formula & symmetry & system & theory & remark & ideal strength in uniaxial strain (first peak of the true stress) [GPa] & engineering tensile strain at the peak stress [%] & ratio of the ideal strength to the longitudinal modulus \\
\hline
GaSb & F$\bar{4}$3m, #216 & uniaxial deformation normal to the (100) planes, Poisson effect suppressed & r2SCAN meta-GGA & not checked against measurements & 13.8 & 33 & 0.161 \\